| crystal | space group | case | functional | remark | result |
|---|---|---|---|---|---|
| As₄Se₃Te₃ | Cm | under biaxial strain of -2% in the (100) plane | r2SCAN+D3(BJ) | - | energy relative to the unstrained cell 7.067 meV/atom; mean in-plane stress, positive in tension -2.300 GPa |
| AlSiCN | P3m1 | under biaxial strain of +1.2% in the (0001) plane | DFT-LDA | - | energy relative to the unstrained cell 4.900 meV/atom; mean in-plane stress, positive in tension 6.280 GPa |
| Mg3Pd6Ag2Au | C2/m | +0.8% biaxial strain in the (001) plane | EAM (force field) | doubtful: it relaxed to a cell whose proportions differ from the given one's by over 8% | energy relative to the unstrained cell 1.164 meV/atom; mean in-plane stress, positive in tension 1.370 GPa |
| rhombohedral tungsten disulfide | - | uniaxial [11̄00] strain of +1.2% | r2SCAN+D3(BJ) | - | energy relative to the unstrained cell 1.864 meV/atom; uniaxial stress, positive in tension 2.802 GPa |